Simulation summary

When the (110) tetragonal La5SnTe4 surface (I4/m, #87) (14.4 Å thin film) is calculated with LDA (remark: doubtful: it includes the strain energy of another functional's geometry), the surface energy is 0.71 J/m². We ran r²SCAN+D3(BJ)-ATM on the (10-10) rhombohedral Sc4IrCu2Zn surface (R-3m, #166) (6.6 Å thin film) and found that its surface energy is 1.85 J/m². We ran PET-OMat-S (machine-learned potential) on the (110) surface of V2RhPd2 (I4/mmm) (3.8 Å film) and found that its surface energy is 2.04 J/m². We ran r2SCAN on the (10-10) hexagonal Sc2Co3Al surface (P63/mmc, #194) (8.7 Å thin film) (remark: doubtful: the reference from which the result counts may be unsound) and found that its surface energy is 1.80 J/m². We ran PBEsol on the (100) monoclinic EuSnF7 surface (P21, #4) (11.8 Å thin film) and found that its surface energy is 0.66 J/m². When the (010) orthorhombic AgSnCrSe3 surface (Cmcm, #63) (21.5 Å thin film) is calculated with r2SCAN, the surface energy is 0.22 J/m². We ran optPBE-vdW on the (110) tetragonal Hf2Nb2Zn surface (I4/mmm, #139) (9.4 Å thin film) and found that its surface energy is 1.91 J/m². When the (001) tetragonal Pt2Ni surface (I4/mmm, #139) (11.0 Å thin film) is calculated with HSE06 (remark: doubtful: it includes the strain energy of another functional's geometry), the surface energy is 1.73 J/m².